amorphous InGaZnO4 of low density (5.24 g/cm³), Ga atom (bonded to 4 O; 2.70 Å from the defect) at an O vacancy with one H 3.9 Å away (charge -1; as H on metal; the missing O was bonded to 2 In and 1 Ga; the metals nearest to the vacant site are In at 1.6 Å, In at 2.0 Å, In at 2.9 Å, In at 3.5 Å and Ga at 3.5 Å) by r2SCAN (remark: such values missed their lab check; a learned potential made the glass; metals trap two of the electrons, and in HSE06 such forms are almost never as stable as charge +1) => ⁷¹Ga C_Q 8.9 MHz, quadrupole asymmetry parameter η 0.22